Computed values

clean tungsten (110) surface, reaction HfCp2Me2 → Hf(C5H5)2Me* + Me* (HfCp2Me2 = bis(cyclopentadienyl)dimethylhafnium), 1.13 nm² surface unit cell by RPBE//r²SCAN+rVV10 (remark: r2SCAN+rVV10 missed its lab check on barriers; the adsorbed molecule has a nearly broken bond) → ΔE‡ (from the adsorbed state) 1.60 eV
monoclinic hafnium(IV) oxide, point defect Coᵢ, spin state with total moment 2 μB for defect charge +1 and 1 μB for defect charge 0, metastable form of the defect at charge 0 by HISS (remark: this method missed its lab check) → (+/0) level relative to the valence band maximum 5.61 eV, (+/0) level's depth below the conduction band minimum 0.96 eV
bilayer of a-HfO₂ on top of a-In₃GaZn₂O₈, In atom (bonded to 5 O at 2.06 to 2.25 Å; 4.7 Å into the amorphous In3GaZn2O8 from the interface) in a stack by HSE (remark: one small model of the interface) → ground-state IAO charge of In 1.25 e
amorphous InGaZnO4 (cooled at 3 K/ps), Zn atom (neighbours O at 1.91, 1.94, 2.07 and 2.11 Å; nearest metal Zn at 2.84 Å; 5.12 Å from the defect) at an O vacancy holding two H (charge +1; as H2; the missing O was bonded to 1 In, 1 Ga and 1 Zn; nearest metals In at 2.1 Å, Zn at 2.4 Å, Zn at 2.9 Å, Ga at 3.0 Å and Ga at 3.2 Å) by HSE06 on r²SCAN geometries (remark: a learned potential made the glass; it may ionize in a larger cell; this form is never the stable one in HSE06) → spin-up minus spin-down s-electron count in the atomic PAW sphere 0.009 electrons, p-electron spin moment of the atom within its PAW sphere 0.004 electrons, on-site d spin population (PAW sphere) -0.001 electrons
bare, unpassivated (001) surface of the C54 polymorph of TiSi₂, F atom (bonded to Mo, and to Ti of the surface; one of 3 alike) of intact adsorbed MoF6, coverage 0.64 × 10¹⁴ cm⁻² by r²SCAN ΔSCF on r²SCAN+rVV10 geometries (remark: its lab check passed, but had no case like this; the thin slab distorts; the surface is metastable, as it has a lower form; partly dissociated, with a bond stretched by over 18%; at best metastable, as a reacted form is lower; a bond of the surface opens) → binding energy E_b of the fluorine 1s level with respect to the Fermi energy after calibration to one experimental line 684.17 eV
amorphous In-Ga-Zn oxide (In:Ga:Zn = 5:1:3), O atom (neighbours Ga at 1.82 Å (which has 4 O), In at 2.08 Å (5 O), In at 2.18 Å (6 O)), defect-free, quenched sample 3 by r²SCAN ΔSCF (remark: not checked against measurements; a learned potential made the glass) → O 1s chemical shift in binding energy, referenced to the average of all O sites in the defect-free film -0.02 eV
gaseous NbO2, name: niobium dioxide by ωB97M-V//ωB97X-D3(BJ) → contribution of niobium 5s atomic orbitals to the molecular orbital that loses an electron on vertical ionization 46 %, contribution of niobium 4d atomic orbitals to the molecular orbital that loses an electron on vertical ionization 37 %, contribution of oxygen 2p atomic orbitals to the molecular orbital that loses an electron on vertical ionization 9 %, fraction of the orbital vacated by vertical ionization not spanned by the occupied free-atom shells 8 %, r_rms of the orbital vacated on vertical ionisation 1.7 angstrom
zinc-blende boron monophosphide [F4̄3m, cubic], point defect C_P, 1×10²⁰ cm⁻³ of defects in the -1 charge state, neglecting phonon-carrier scattering by HSE06 (partly with r²SCAN force constants) + T-matrix and Boltzmann transport (remark: the same calculation in r2SCAN missed its lab check on dopants that give free carriers; from a small supercell, whose images affect the defect strongly) → mean inverse phonon lifetime at 1.5 THz from the defect mass difference alone 0.012 ns⁻¹, mean inverse phonon lifetime at 2 THz from the defect mass difference alone 0.039 ns⁻¹, mean inverse phonon lifetime at 3 THz from the defect mass difference alone 0.20 ns⁻¹, mean inverse phonon lifetime at 4 THz from the defect mass difference alone 0.62 ns⁻¹, mean inverse phonon lifetime at 6 THz from the defect mass difference alone 3.5 ns⁻¹, mean inverse phonon lifetime at 8 THz from the defect mass difference alone 16 ns⁻¹
β-Si3N4 [P63/m], S on N's site, on the N site with 3 Si neighbours at a mean 1.73 Å, net spin 0 μB at charge +1 and 1 μB at charge 0 by DD-r²SCAN (remark: one charge is never the lowest (negative U); such values missed their lab check) → vertical emission energy for radiative electron capture at charge state +1 0.29 eV, E_abs for electron photoemission to the conduction band from q = 0 (vertical) 5.04 eV, vertical emission energy for radiative capture of a hole by the defect in charge state 0 1.91 eV, vertical photoionisation energy for hole release from charge state +1 6.66 eV
a single Si adatom on bare NiSi(010), in the setting Pnma, whose b is the shortest axis by transition-state theory on rev-vdW-DF2 with r²SCAN+rVV10's prefactor (remark: the same calculation in r2SCAN+rVV10 missed its lab check on barriers; the thin slab distorts; the surface is metastable, as it has a lower form) → adatom hop rate per path along the easy diffusion direction at 25 °C 0.00092 s⁻¹, adatom hop rate per path along the easy diffusion direction at 100 °C 1.4 s⁻¹, adatom hop rate per path along the easy diffusion direction at 250 °C 6000 s⁻¹, adatom hop rate per path along the easy diffusion direction at 400 °C 620000 s⁻¹
methylated amorphous SiO₂ with 2.8 × 10¹⁴ Si-CH₃/cm² and 1.4 × 10¹⁴ OH/cm² (SiOCH model), reaction O-H* + AlHMe2 → O-AlHMe* + CH4 (AlHMe2 = hydridodimethylaluminium), 1.45 nm² surface unit cell by optB88-vdW//r²SCAN+rVV10 (remark: not checked against measurements; one patch of a glass that a learned potential made; the slab may have a lower form) → reaction energy from the separated reactants to the adsorbed products -2.37 eV, ΔE_rxn (separated reactants → separated products) -2.15 eV, byproduct desorption energy, E_des 0.22 eV
wurtzite GaN [P63mc], P on Ga's site, charge +2, no free-carrier scattering, 1e20 defects/cm³, averaged over directions by PBEsol (partly with r²SCAN force constants) + T-matrix and Boltzmann transport (remark: the same calculation in r2SCAN missed its lab check on dopants that give free carriers; the defect's scattering is probably a little low) → lattice thermal conductivity (LTC) at T = 200 K 228 W/m-K, lattice thermal conductivity (LTC) at T = 400 K 103 W/m-K, lattice thermal conductivity (LTC) at T = 600 K 68.4 W/m-K